InP (space group F-43m), under a constant hydrostatic tension of 2 GPa, in tension along [100], other stresses relaxed, stress and strain counted from the hydrostatic state by r2SCAN => enthalpy change ΔH at a tensile strain of 1% 0.5 meV/atom, enthalpy change ΔH at a tensile strain of 2.5% 3.2 meV/atom, enthalpy change ΔH at a tensile strain of 5% 13.0 meV/atom, enthalpy change ΔH at a tensile strain of 7.5% 29.5 meV/atom, enthalpy change ΔH at a tensile strain of 10% 53.0 meV/atom, enthalpy change ΔH at a tensile strain of 12.5% 83.4 meV/atom
GaAs (space group No. 216), pulled along [111] under a steady isostatic pressure of 8 GPa, otherwise free to deform, stress and strain zeroed after pressurization by r2SCAN => enthalpy change ΔH at a tensile strain of 25% 481.5 meV/atom
AlRu (space group No. 221), constant hydrostatic P = −2 GPa, tension ∥ [100], other σij relaxed, σ and ε referenced to the state under P alone by r2SCAN => enthalpy change ΔH at a tensile strain of 15% 166.3 meV/atom, enthalpy change ΔH at a tensile strain of 16.4% 194.3 meV/atom, enthalpy change ΔH at a tensile strain of 17.5% 214.9 meV/atom, enthalpy change ΔH at a tensile strain of 18.1% 226.5 meV/atom, enthalpy change ΔH at a tensile strain of 18.8% 237.9 meV/atom, enthalpy change ΔH at a tensile strain of 20% 259.2 meV/atom
W (space group No. 229), constant hydrostatic P = −2 GPa, tension ∥ [100], other σij relaxed, σ and ε referenced to the state under P alone by r2SCAN => enthalpy change ΔH at a tensile strain of 15% 310.9 meV/atom, enthalpy change ΔH at a tensile strain of 17.5% 383.4 meV/atom, enthalpy change ΔH at a tensile strain of 20% 451.8 meV/atom
Co (space group P63/mmc), under a constant hydrostatic tension of 2 GPa, in tension along [2-1-10], other stresses relaxed, stress and strain counted from the hydrostatic state by PBEsol => enthalpy change ΔH at a tensile strain of 1% 1.0 meV/atom, enthalpy change ΔH at a tensile strain of 2.5% 5.7 meV/atom, enthalpy change ΔH at a tensile strain of 5% 19.8 meV/atom, enthalpy change ΔH at a tensile strain of 6.2% 28.9 meV/atom, enthalpy change ΔH at a tensile strain of 7.5% 38.7 meV/atom, enthalpy change ΔH at a tensile strain of 8.4% 45.5 meV/atom
Ir (space group No. 225), shear plane (111), shear direction [11-2], constant isotropic confining pressure 8 GPa, all other stresses relaxed, stress and strain zeroed after pressurization by r2SCAN => enthalpy per atom relative to the unsheared state at a shear strain of 1.4% 1.9 meV/atom, enthalpy per atom relative to the unsheared state at a shear strain of 3.5% 11.8 meV/atom, enthalpy per atom relative to the unsheared state at a shear strain of 7% 45.6 meV/atom, enthalpy per atom relative to the unsheared state at a shear strain of 10.5% 97.1 meV/atom
Cu (space group No. 225), pulled along [100] under a steady isostatic pressure of 4 GPa, otherwise free to deform, stress and strain zeroed after pressurization by r2SCAN (remark: past the first instability in r2SCAN) => enthalpy change ΔH at a tensile strain of 40% 507.1 meV/atom, enthalpy change ΔH at a tensile strain of 42.5% 554.9 meV/atom, enthalpy change ΔH at a tensile strain of 45% 602.0 meV/atom
Al (space group No. 225), pulled along [111] under a steady isostatic pressure of 4 GPa, otherwise free to deform, stress and strain zeroed after pressurization by r2SCAN => enthalpy change ΔH at a tensile strain of 15% 113.7 meV/atom
TiN (space group No. 225), pulled along [100] under a steady isostatic pressure of 4 GPa, otherwise free to deform, stress and strain zeroed after pressurization by r2SCAN => enthalpy change ΔH at a tensile strain of 1% 1.8 meV/atom, enthalpy change ΔH at a tensile strain of 2.5% 10.3 meV/atom, enthalpy change ΔH at a tensile strain of 5% 37.0 meV/atom, enthalpy change ΔH at a tensile strain of 7.5% 75.5 meV/atom
TaN (space group P-6m2), WC-type structure, under a constant hydrostatic pressure of 8 GPa, in tension along [0001], other stresses relaxed, stress and strain counted from the hydrostatic state by r2SCAN => enthalpy change ΔH at a tensile strain of 15% 498.8 meV/atom
MoSi2 (space group No. 139), C11b crystal, pulled along [100], hydrostatic confining pressure held at 8 GPa, other stresses relaxed, stress and strain exclude the hydrostatic preload by r2SCAN => enthalpy change ΔH at a tensile strain of 1% 1.6 meV/atom, enthalpy change ΔH at a tensile strain of 2.5% 10.0 meV/atom, enthalpy change ΔH at a tensile strain of 5% 38.6 meV/atom, enthalpy change ΔH at a tensile strain of 7.5% 83.2 meV/atom, enthalpy change ΔH at a tensile strain of 10% 141.5 meV/atom, enthalpy change ΔH at a tensile strain of 12.5% 211.2 meV/atom
Si (space group No. 227), shear plane (111), shear direction [11-2], constant isotropic confining pressure 4 GPa, all other stresses relaxed, stress and strain zeroed after pressurization by r2SCAN => enthalpy per atom relative to the unsheared state at a shear strain of 21% 125.6 meV/atom, enthalpy per atom relative to the unsheared state at a shear strain of 24.5% 160.9 meV/atom, enthalpy per atom relative to the unsheared state at a shear strain of 28% 197.6 meV/atom, enthalpy per atom relative to the unsheared state at a shear strain of 31.5% 235.5 meV/atom, enthalpy per atom relative to the unsheared state at a shear strain of 35% 273.1 meV/atom, enthalpy per atom relative to the unsheared state at a shear strain of 38.5% 310.8 meV/atom
CoSi2 (space group No. 225), fluorite-type structure, under a constant hydrostatic pressure of 4 GPa, in shear on (001) along [110], other stresses relaxed, stress and strain counted from the hydrostatic state by r2SCAN => enthalpy per atom relative to the unsheared state at a shear strain of 1.4% 0.8 meV/atom, enthalpy per atom relative to the unsheared state at a shear strain of 3.5% 4.9 meV/atom, enthalpy per atom relative to the unsheared state at a shear strain of 7% 19.5 meV/atom, enthalpy per atom relative to the unsheared state at a shear strain of 10.5% 42.3 meV/atom
Ge (space group No. 227), shear plane (111), shear direction [11-2], constant isotropic confining pressure 4 GPa, all other stresses relaxed, stress and strain zeroed after pressurization by r2SCAN => enthalpy per atom relative to the unsheared state at a shear strain of 21% 109.3 meV/atom, enthalpy per atom relative to the unsheared state at a shear strain of 24.5% 138.5 meV/atom, enthalpy per atom relative to the unsheared state at a shear strain of 28% 168.0 meV/atom, enthalpy per atom relative to the unsheared state at a shear strain of 31.5% 196.9 meV/atom, enthalpy per atom relative to the unsheared state at a shear strain of 35% 225.6 meV/atom
AlNi (space group No. 221), pulled along [100] under a steady isostatic pressure of 4 GPa, otherwise free to deform, stress and strain zeroed after pressurization by r2SCAN => enthalpy change ΔH at a tensile strain of 30% 187.8 meV/atom, enthalpy change ΔH at a tensile strain of 32.5% 221.3 meV/atom, enthalpy change ΔH at a tensile strain of 35% 259.9 meV/atom, enthalpy change ΔH at a tensile strain of 37.5% 303.6 meV/atom
Ta (space group Im-3m), under a constant hydrostatic pressure of 8 GPa, in tension along [100], other stresses relaxed, stress and strain counted from the hydrostatic state by r2SCAN => enthalpy change ΔH at a tensile strain of 1% 0.8 meV/atom, enthalpy change ΔH at a tensile strain of 2.5% 5.3 meV/atom, enthalpy change ΔH at a tensile strain of 5% 20.8 meV/atom, enthalpy change ΔH at a tensile strain of 7.5% 44.3 meV/atom, enthalpy change ΔH at a tensile strain of 10% 73.9 meV/atom, enthalpy change ΔH at a tensile strain of 12.5% 108.2 meV/atom
Mo (space group No. 229), constant hydrostatic P = −2 GPa, tension ∥ [111], other σij relaxed, σ and ε referenced to the state under P alone by r2SCAN => enthalpy change ΔH at a tensile strain of 15% 198.9 meV/atom, enthalpy change ΔH at a tensile strain of 17.5% 256.2 meV/atom, enthalpy change ΔH at a tensile strain of 20% 318.5 meV/atom
Rh (space group No. 225), shear plane (111), shear direction [11-2], constant isotropic confining pressure 4 GPa, all other stresses relaxed, stress and strain zeroed after pressurization by r2SCAN => enthalpy per atom relative to the unsheared state at a shear strain of 1.4% 1.2 meV/atom, enthalpy per atom relative to the unsheared state at a shear strain of 3.5% 7.5 meV/atom, enthalpy per atom relative to the unsheared state at a shear strain of 7% 28.7 meV/atom, enthalpy per atom relative to the unsheared state at a shear strain of 10.5% 60.2 meV/atom, enthalpy per atom relative to the unsheared state at a shear strain of 12.2% 78.5 meV/atom, enthalpy per atom relative to the unsheared state at a shear strain of 14% 97.6 meV/atom
Ru (space group No. 194), pulled along [0001] under a steady isostatic pressure of 8 GPa, otherwise free to deform, stress and strain zeroed after pressurization by r2SCAN (remark: past the first instability in r2SCAN) => enthalpy change ΔH at a tensile strain of 10% 214.9 meV/atom, enthalpy change ΔH at a tensile strain of 12.5% 317.3 meV/atom, enthalpy change ΔH at a tensile strain of 15% 428.7 meV/atom, enthalpy change ΔH at a tensile strain of 17.5% 543.2 meV/atom, enthalpy change ΔH at a tensile strain of 20% 656.9 meV/atom, enthalpy change ΔH at a tensile strain of 22.5% 768.6 meV/atom
WSi2 (space group No. 139), C11b crystal, pulled along [001], hydrostatic confining pressure held at 4 GPa, other stresses relaxed, stress and strain exclude the hydrostatic preload by r2SCAN (remark: past the first instability in r2SCAN) => enthalpy change ΔH at a tensile strain of 10% 173.7 meV/atom, enthalpy change ΔH at a tensile strain of 12.5% 249.8 meV/atom, enthalpy change ΔH at a tensile strain of 15% 330.6 meV/atom, enthalpy change ΔH at a tensile strain of 17.5% 413.4 meV/atom, enthalpy change ΔH at a tensile strain of 20% 495.9 meV/atom, enthalpy change ΔH at a tensile strain of 22.5% 575.8 meV/atom